Simulation summary

r²SCAN with HSE06 band edges run on trirutile Bi2MgO6, N_O center, site 4f at 0.3 0.3 0 finished: (+/0) defect level above the top of the valence band = 1.02 eV, (+/0) defect level below the bottom of the conduction band = 0.01 eV
r²SCAN+rVV10 with HSE06 band edges run on InGeSe in R-3m, #166, I_Se center finished: (+/0) defect level above the top of the valence band = 0.74 eV, (+/0) defect level below the bottom of the conduction band = 0.01 eV
HSE06 run on NiAs-type BaO, Ni_Ba center finished: (+/0) defect level above the top of the valence band = 0.76 eV, (+/0) defect level below the bottom of the conduction band = 3.04 eV, (0/−) defect level above the top of the valence band = 2.23 eV, (0/−) defect level below the bottom of the conduction band = 1.57 eV
HSE06 run on ilmenite ZnSnO3, Ce_Zn center (remark: further charges may be stable) finished: (2+/+) defect level above the top of the valence band = 2.39 eV, (2+/+) defect level below the bottom of the conduction band = 0.97 eV
r²SCAN+rVV10 with HSE06 band edges run on CaAg2SiSe4 in I222, Ca vacancy (remark: Its formation energy is below zero at every Fermi level, so either the crystal takes up this defect in bulk, or a competing phase that would limit it isn't listed) finished: (0/−) defect level above the top of the valence band = 0.02 eV, (0/−) defect level below the bottom of the conduction band = 0.78 eV, (−/2−) defect level above the top of the valence band = 0.08 eV, (−/2−) defect level below the bottom of the conduction band = 0.73 eV
r²SCAN with HSE06 band edges run on Ga5As3S3 in Pmm2, #25, S_Ga center, site 2h at 0.5 0.17 0.5 finished: (+/0) defect level above the top of the valence band = 0.41 eV, (+/0) defect level below the bottom of the conduction band = 1.30 eV, (0/−) defect level above the top of the valence band = 0.60 eV, (0/−) defect level below the bottom of the conduction band = 1.11 eV, (−/2−) defect level above the top of the valence band = 1.46 eV, (−/2−) defect level below the bottom of the conduction band = 0.25 eV
HSE06 run on Be5Te3Se2 in I-4m2, #119, Be_i center (remark: further charges may be stable) finished: (2+/+) defect level above the top of the valence band = 1.35 eV, (2+/+) defect level below the bottom of the conduction band = 1.31 eV, (+/0) defect level above the top of the valence band = 2.01 eV, (+/0) defect level below the bottom of the conduction band = 0.64 eV
HSE06 run on akimotoite (MgSiO3) in R-3, #148, V_Si center finished: (3−/4−) defect level above the top of the valence band = 4.07 eV, (3−/4−) defect level below the bottom of the conduction band = 4.07 eV